Task: estimate the r2SCAN+rVV10 result for an individual cobalt adatom on a two-monolayer pseudomorphic ruthenium film on Ir(111) (remark: this method missed its lab check on metal adatoms; the added element's arrangement is assumed).
Answer: energy of adsorption from the free atom (negative for stable adsorption) -4.016 eV

Task: estimate the r2SCAN+rVV10 result for a single Mo adatom on the Al(111) surface whose outermost layer is one-quarter Mn (remark: this method missed its lab check on metal adatoms; the adatom is metastable, as it's lower once it enters or rearranges the surface; the adatom is partly embedded, or the surface buckles under it; the added element's arrangement is assumed).
Answer: energy of adsorption from the free atom (negative for stable adsorption) -3.655 eV

Q: What does RPBE give for an individual aluminum atom adsorbed on the (0001) surface of ruthenium under an equibiaxial compressive strain of 3% (remark: the same calculation in r2SCAN+rVV10 missed its lab check on metal adatoms)?
A: The energy of adsorption from the free atom (negative for stable adsorption) is -3.497 eV.

Task: estimate the PBEsol result for a single Ga adatom on monolayer 1T-PtSe2 (remark: the same calculation in r2SCAN+rVV10 missed its lab check on metal adatoms).
Answer: energy of adsorption from the free atom (negative for stable adsorption) -2.029 eV

Task: estimate the r2SCAN+rVV10 result for a boron adatom on gold (111) (remark: not checked against measurements).
Answer: energy of adsorption from the free atom (negative for stable adsorption) -4.665 eV

Task: estimate the RPBE result for a single Si adatom on Cu(110) (remark: not checked against measurements).
Answer: energy of adsorption from the free atom (negative for stable adsorption) -4.485 eV

Q: What does r2SCAN+rVV10 give for an isolated Au atom on a single MoTe2 layer (remark: this method missed its lab check on metal adatoms)?
A: The energy of adsorption from the free atom (negative for stable adsorption) is -1.392 eV.

Q: What does PBEsol give for a silicon adatom on osmium (0001) (remark: not checked against measurements)?
A: The energy of adsorption from the free atom (negative for stable adsorption) is -6.036 eV.

Q: What does PBEsol give for an oxygen adatom on zinc (0001) (remark: not checked against measurements)?
A: The energy of adsorption from the free atom (negative for stable adsorption) is -5.503 eV.

Q: What does RPBE give for a single Au adatom on Rh(110) (remark: the same calculation in r2SCAN+rVV10 missed its lab check on metal adatoms)?
A: The energy of adsorption from the free atom (negative for stable adsorption) is -2.926 eV.

Q: What does r2SCAN+rVV10 give for a single Au adatom on Mo(110) under 1.5% of biaxial compression (remark: this method missed its lab check on metal adatoms)?
A: The energy of adsorption from the free atom (negative for stable adsorption) is -4.139 eV.

Q: What does PBEsol give for a platinum adatom on silver (100) (remark: the same calculation in r2SCAN+rVV10 missed its lab check on metal adatoms)?
A: The energy of adsorption from the free atom (negative for stable adsorption) is -4.878 eV.